Computed values

pyrochlore Y2Ti2O7 [Fd-3m], (111) surface; r2SCAN meta-GGA; surface formation energy 1.26 J m-2
cubic CaFe3O12Ti4 [Im-3]; r²SCAN+U; frequency of the softest optical mode at the Brillouin-zone center -39 cm-1
triclinic Hf3O8Rb2 [P-1]; HSE06 hybrid DFT; average volume per atom 16.5 Å³ per atom
cubic K8S4Sc [F-43m]; r²SCAN+rVV10 (remark: the magnetic order is undecided); maximum on-site magnetic moment 0.02 μ_B; net magnetization 0.02 T; magnitude of the spin polarization at the Fermi level 55 %
orthorhombic As6Cd3Si [Pnn2]; r²SCAN+rVV10; shear modulus of elasticity 22 GPa; E 59 GPa
LaAgTi2O6 [Cmmm]; r²SCANh (remark: without LO-TO splitting); highest optical phonon frequency at Γ 839 cm-1
rhombohedral Bi8Te9 [R-3m]; r²SCAN+rVV10; B_0 31 GPa
orthorhombic Al4Be2Co [Cmcm]; r2SCAN meta-GGA; highest zone-centre vibrational wavenumber excluding the longitudinal-optical (LO) shift 497 cm-1; lowest optic-mode frequency ω_opt,min -2 cm-1
rhombohedral In2Se6Sr5 [R-3m]; HSE06 hybrid DFT; calculated min. direct gap 1.79 eV
cristobalite-type NOP [I212121], temperature: 300; Boltzmann equation in r²SCAN; direction-averaged lattice contribution to the thermal conductivity at 300 K from Boltzmann transport theory at the r2SCAN level 56.28 W/(m K); lattice thermal conductivity along the least conductive direction at 300 K (r2SCAN) 51.7 W/(m K); κ_L,max/κ_L,min at 300 K (r2SCAN, BTE) 1.22; r2SCAN BTE mode-averaged phonon linewidth normalized by frequency at 300 K 0.60 %; coherence fraction κ_C/(κ_P + κ_C) at 300 K from r2SCAN BTE calculations 0.00 %
CoNi2 [Pnma]; DFT (PBEsol); phonon-limited electrical resistivity at 300 K in the lowest-resistivity direction 1.91 μΩ·cm; mean spin polarization of the phonon-limited electrical conductivity 94 %; absolute value of the average spin polarisation of the phonon-limited current 94 %; maximum spin polarization of the phonon-limited current over all directions 96 %
cubic FeHfTe [F-43m]; r²SCAN with the gap of HSE06, with independent particles; extinction coefficient κ of the film at a wavelength of 365 nm 3.24; n (film, λ = 365 nm) 4.97
monoclinic PbSe4Sn3 [P21/m]; HSE06 hybrid DFT; calculated electronic band gap 1.10 eV
orthorhombic CuLuO3 [Pnma]; r²SCAN+U; frequency of the softest optical mode at the Brillouin-zone center 72 cm-1
monoclinic GeNi4Si3 [Pm], spin-orbit: if heavy; r2SCAN meta-GGA; ρ_ph(300 K) along the best-conducting direction (r2SCAN, SOC-corrected where applicable) 9.35 μΩ·cm; resistivity anisotropy ρ_max/ρ_min (r2SCAN, with any spin-orbit correction) 1.10; phonon-limited resistivity at 77 K from the Ziman formula (r2SCAN, including any spin-orbit correction) 1.18 μΩ·cm; (1/ρ)(dρ/dT) of the phonon-limited resistivity at 300 K in r2SCAN with any SOC correction 0.384 % per K; electron transport relaxation time τ_tr at 300 K (Drude model, r2SCAN, incl. any SOC correction) 17.6 fs; plasma energy ħω_p calculated with r2SCAN, including any SOC shift 5.34 eV
NaGaSnO4 [Pnma], (001) surface; r2SCAN meta-GGA; surface formation energy 0.64 J m-2
rhombohedral LiMn2Te3 [R3m], double counting: fixed, bands: r2scan, kelvin: 600, wavelength: 5000; r²SCAN+DMFT at 600 K with no U on the anions and a fixed double counting, paramagnetic, from the conductivity under 0.5 eV; plasma energy from the DMFT conductivity integrated up to 0.5 eV 2.06 eV
tetragonal LiMnN2(110) [I-42d]; r2SCAN meta-GGA; surface formation energy 1.37 J m-2
InGaSb2 [I-42d]; r2SCAN meta-GGA; theoretical density 5.57 g/cm³; energy above the convex hull of competing phases 7 meV per atom; E_coh per atom 2.81 eV/atom
trigonal Hf2S [P-3m1], spin-paired calculation; r2SCAN meta-GGA; average volume per atom 19.3 Å³ per atom
orthorhombic Al3CuSb2Te2 [Pmc21]; r2SCAN meta-GGA; shear modulus of elasticity 29 GPa; E 74 GPa
cubic ErHg2Mg [Fm-3m]; r2SCAN meta-GGA; electrical resistivity at 300 K 9.8 μΩ·cm
cubic La3OSn [Pm-3m]; r²SCAN+rVV10; net magnetization 0.00 μB per atom
hexagonal Bi3Pb4(10-10) [P63/m]; r²SCAN+rVV10 (remark: perhaps lowered by a distortion); surface formation energy 0.43 J m-2